At the SOGGA level, FeZr4N2 (Cmcm, No. 63) (nonmagnetic calculation) shows a D(E) averaged from about 0.4 eV below to about 0.4 eV above E_F of 0.553 states/eV per atom.
At the PBEsol level, Sn3Si3C4Ge2 (P3m1, No. 156) (pressurized to 1 GPa) shows a D(E) averaged from about 0.4 eV below to about 0.4 eV above E_F of 0.146 states/eV per atom.
According to LDA, Mo3TaSe8 (P-3m1) has a D(E) averaged from about 0.4 eV below to about 0.4 eV above E_F of 0.505 states/eV per atom.
According to PBEsol, ZrScTi2Ni8Al4 (I4/mmm) has a D(E) averaged from about 0.4 eV below to about 0.4 eV above E_F of 0.704 states/eV per atom.
According to HSE06, Nb6HfC2N5 (Imm2, No. 44) (pressurized to 16 GPa) has a D(E) averaged from about 0.4 eV below to about 0.4 eV above E_F of 0.325 states/eV per atom.
According to r2SCAN+SOC, Zn6Zr3HfSc2 (I4mm, No. 107) ((001) in-plane biaxial strain of +2%, no out-of-plane cell relaxation) has a D(E) averaged from about 0.4 eV below to about 0.4 eV above E_F of 0.666 states/eV per atom.
According to HSE06, Cd3Al3Rh4Ir2 (Pmmm, No. 47) (in the unit cell of Ir2Rh4Al3Ga3) has a D(E) averaged from about 0.4 eV below to about 0.4 eV above E_F of 0.224 states/eV per atom.
At the r2SCAN+rVV10 level, PtSn2VSe8 (P3m1, No. 156) (-0.8% uniaxial strain parallel to [0001]) shows a D(E) averaged from about 0.4 eV below to about 0.4 eV above E_F of 0.288 states/eV per atom, a spin polarisation of the electronic states near the Fermi level of 67.96 % and a maximum site-projected spin moment of 1.701 Bohr magnetons.